ordered Zr2PtPdAl1.5Ga0.5 [Imm2, no. 44] by DFT-PBEsol => density of states within about 0.4 eV of the Fermi energy 0.575 states/eV per atom, Zr2PtPdGa2–Zr2PtPdAl2 mixing energy (P-6m2 endmembers as reference) 2.390 meV atom⁻¹
(11-20) Ti2Fe3Sb2 surface [R3m, no. 160], 8.3 Å thick film by r2SCAN+rVV10 => electron affinity χ 4.12 eV
(110) V3AsN surface [Cmcm, no. 63], 5.9 Å thick film by optB88-vdW => work function Φ 3.93 eV
W3MoSSe7 [Pm], Bi substituting for Se (site 6 of 7), 1 in 14 by MS1 => net spin magnetization integrated over the cell 0.925 μ_B, maximum spin magnetic moment on a single atom 0.136 μ_B
(100) NdRh2P2 surface [P4/nmm, no. 129], 4.1 Å thick film by DFT-PBEsol => density of states within about 0.2 eV of the Fermi energy 1.845 states/eV per atom, spin polarisation in the vicinity of the Fermi level 48.24 %, maximum spin magnetic moment on a single atom 3.096 μ_B
Cd8O2Se5S [P1, no. 1] by SevenNet-l3i5+D3(BJ) (machine-learned potential) => isotropic shear modulus μ (Hill approximation) 11.89 GPa, isotropic Young's modulus in the Voigt–Reuss–Hill (VRH) scheme 33.46 GPa, largest normal-mode wavenumber at the simulation cell's Brillouin-zone center 373.4 cm^-1, Cd4OS3–Cd4OSe3 mixing energy (Pmn21 endmembers as reference) 0.073 meV atom⁻¹, VRH Poisson's ratio 0.407, longitudinal wave speed c_L in a polycrystal 3.640 km/s
Ba4PbSn3O12 [Im-3m, no. 229] by r2SCAN+rVV10 => calculated energy gap between occupied and unoccupied states 0.777 eV
PtAu [Cmmm], (100) surface, 6.9 Å film by r2SCAN+SOC => work function Φ 4.85 eV
A15 niobium-germanium [Pm-3n, no. 223], Na dopant on a Nb site (Na_Nb), substituted fraction x = 1/24 by DFT (LDA) (remark: doubtful: it includes the strain energy of another functional's geometry) => substitution energy E_sub 2.04 eV
CsHF [C2/m, no. 12], neutral missing Cs atom (v_Cs), supercell size: 24 atoms, reference: pure elements by DFT-r2SCAN => ΔE_f 4.81 eV
half-Heusler TiFeTe, neutral Te-on-Fe antisite (Te_Fe), supercell size: 48 atoms, reference: pure elements by DFT (LDA) (remark: doubtful: it includes the strain energy of another functional's geometry) => ΔE_f 6.83 eV
Hf2Zr2CN [Cmmm, no. 65] by r2SCAN+SOC (remark: doubtful: it includes the strain energy of another functional's geometry) => formation energy from the elements -1.07 eV per atom
(100) Al6P5Sb surface [C2, no. 5], 5.9 Å thick film by HISS => electron affinity χ 4.93 eV
In5GaP4Sb2 [C222, no. 21], neutral missing In atom (v_In) (site 1 of 3), supercell size: 24 atoms, reference: pure elements by MS1 (remark: doubtful: it includes the strain energy of another functional's geometry) => ΔE_f 2.40 eV
Ti3Ru2Fe [P4/mmm, no. 123] by SCAN+rVV10 => formation energy from the elements -0.75 eV per atom
(11-20) CsSrBiBr6 surface [P312, no. 149], 11.5 Å thick film by DFT-HSE06 => calculated band-gap energy 3.74 eV
Fe13Ga9 [C2/m, no. 12], neutral missing Fe atom (v_Fe) (site 5 of 6), 44-atom host supercell, Fe-rich regime by BEEF-vdW (remark: doubtful: it includes the strain energy of another functional's geometry) => ΔE_f 0.51 eV
Pt2Ge [P31m, no. 157], W dopant on a Pt site (W_Pt) (11-fold site), substituted fraction x = 1/18 by DFT-HSE06 => density of states within about 0.4 eV of the Fermi energy 0.220 states/eV per atom
LiNbO3-type MgTiO3 [R3c] by vdW-DF3-opt1 => m_h* (harmonic average over directions) 1.904 m_0
IrNi2InB [P2/m], C substituting for B, 1 in 6 by DFT-PBEsol => density of states within about 0.4 eV of the Fermi energy 0.488 states/eV per atom
Ru2CoCuAl4, slab cut parallel to the (110) plane, around 8 angstroms thick, outermost aluminum swapped out for iridium by DFT-r2SCAN => magnetization M 0.17 Bohr magnetons per atom
Ni2AuInSb [P3m1, no. 156] by DFT-r2SCAN => lattice parameter a 4.246 Å, lattice parameter c 5.441 Å, crystal density 10.77 g cm⁻³, mean distance to the closest neighbouring atom 2.590 Å, shortest interatomic distance 2.483 Å
PbTi2O5 [Pmmn, no. 59], neutral missing Ti atom (v_Ti), supercell size: 32 atoms, reference: pure elements by DFT (LDA) (remark: doubtful: it includes the strain energy of another functional's geometry) => ΔE_f 12.69 eV
Sr5Pb3F [Fmmm], Sb substituting for Pb (9-fold site), 1 in 12 by HSE12s => density of states within about 0.4 eV of the Fermi energy 0.450 states/eV per atom
Sn6Te2Se3 [C2, no. 5] by PET-OMAD-S (machine-learned potential) => formation energy from the elements -0.27 eV per atom
ZnHfN2 [Fdd2] by HSE06+BSE => reflectance (589 nm) 20.07 %, refractive index at 589 nm 2.623
NiSi [Pmmn] by OFR2 => density of states within about 0.4 eV of the Fermi energy 0.277 states/eV per atom
Ta3Al2C [P4_132, no. 213] by DFT (LDA) => formation energy from the elements -0.50 eV per atom
(100) Pd2PtSn2 surface [Cmc2_1, no. 36], 8.6 Å thick film by r2SCAN+D3(BJ)-ATM => calculated band-gap energy 0.00 eV
(101) V5W4Cr surface [P4/mmm, no. 123], 11.8 Å thick film by optPBE-vdW => density of states within about 0.2 eV of the Fermi energy 0.929 states/eV per atom
BaZnAl3 [I4mm, no. 107], Sn dopant on an Al site (Sn_Al) (5-fold site), substituted fraction x = 1/15 by PET-OMat-S (machine-learned potential) => substitution energy E_sub -0.37 eV
ordered BeAl0.5Ga0.5SiN3 [P1, no. 1] by DFT-r2SCAN => isotropic aggregate V_S 6.377 km/s, Debye temperature derived from elastic moduli 1003 K